Computed values

B3LYP-D4/C-PCM with no outer waters gives the [Ru(C₂H₃N₃)(H₂O)₅]2+ cation in aqueous media (octahedral, singlet, ligand bound by 1 ring N, protonated at ring N; ligand, in any protonation state: 1,2,4-triazole) an O–H bond length of the H with the most positive partial charge of 0.972 angstrom, a ZPVE of 496.1 kJ mol⁻¹ and a coordination number of Ru of 6.

HSE06 on r2SCAN geometries predicts that a Ga atom (bonded to 4 O; 3.26 Å from the defect) at an O vacancy holding two H (charge +2; as one H on metal and a hydroxyl; the missing O was bonded to 3 Ga; nearest metals Ga at 1.8 Å, Ga at 1.8 Å, Ga at 2.6 Å, Ga at 3.1 Å and Ga at 3.5 Å) in Ga₂O₃ (amorphous) (remark: such values missed their lab check; a learned potential made the glass) has a NQCC C_Q for Ga-71 of 23.0 MHz.

PBEsol gives P21/c Hf₀.₅Zr₀.₅O₂ with 12.5% of the cations replaced by Ga, charge-balanced by O vacancies at 3.12% site concentration (stress-free, one quasi-random Hf14Zr14Ga4O62 cell) a mean strain-clamped static permittivity, electronic plus ionic of 18.8, a minimum principal static dielectric constant (clamped, constant strain) of 16.4, a middle principal static relative permittivity at fixed strain of 19.0 and a largest principal low-frequency dielectric constant, clamped (fixed strain) of 20.8.

r2SCAN + Boltzmann transport with a constant mean free path gives 6R-CaSi2 (space group R-3m) (r2SCAN structure) (remark: this method missed its lab check; the bands' parts of the mean Hall coefficient nearly cancel, so unequal scattering could change even its sign; so anisotropic that a polycrystal's value can lie far from the mean) an ordinary low-field Hall coefficient R_H for B ∥ a at 295 K (negative for electrons) of 10.3 ×10⁻¹⁰ m³/C, an ordinary weak-field Hall coefficient at 295 K with the field along the c axis (negative for electron-like carriers) of -18.9 ×10⁻¹⁰ m³/C and a direction-averaged ordinary low-field Hall coefficient R_H at 295 K (negative for electrons) of 0.577 ×10⁻¹⁰ m³/C.

PBEsol predicts that beta-MoB (space group Cmcm) (r2SCAN structure, axes c < a < b) has a mean Fermi velocity v_F of 6.65 ×10⁵ m/s.

LAK on r2SCAN geometries gives a Ga atom (bonded to 4 O at 1.84 to 1.85 Å) in low-density amorphous InGaZnO₄ (4.75 g/cm³) (defect-free, quenched sample 1) (remark: such values missed their lab check; a learned potential made the glass) a NQCC C_Q for Ga-71 of -6.3 MHz.

PBEsol predicts that perovskite (SrTiO₃)_4 containing 1 Sr-site La and 1 Ti-site Al (lowest arrangement found, (001) film at +3% biaxial strain, space group P1, pseudocubic axes a ≤ b) (remark: the same calculation in r2SCAN+rVV10 missed its lab check; for one orientation of the dopants; the cell is polar, so this may be a frozen ferroelectric's response; r2SCAN+rVV10 missed a lab check of how strain shifts anatase's soft mode; omits the quantum motion that keeps real SrTiO3 non-polar) has a soft phonon frequency for polarization along a of 117 1/cm, a soft TO mode frequency for E ∥ b of 44 1/cm, a soft-mode frequency (E ∥ c) of 130 1/cm, a proportion of the ionic dielectric response along a arising from the soft phonon of 0.10, a soft-mode dielectric strength normalised to the sum over all polar phonons (E ∥ b) of 0.39 and a ratio of the soft-mode dielectric strength to the ionic permittivity along c of 0.17.

harmonic transition-state theory on optB88-vdW//rev-vdW-DF2 gives the reaction CNH2* → NH2* + C* on Al-terminated Al3Ta(110) (remark: the same calculation in rev-vdW-DF2 missed its lab check on barriers) a 200 °C forward rate constant, log10(k/s⁻¹) of 6.3, a 300 °C forward rate constant, log10(k/s⁻¹) of 7.5 and a 400 °C forward rate constant, log10(k/s⁻¹) of 8.4.